First-principles data

## ordered Ta0.5Nb0.5Bi (space group Pmm2), -2% equibiaxial strain in (010)
hybrid DFT (HSE06) results
calculated band-gap energy: 0.0 eV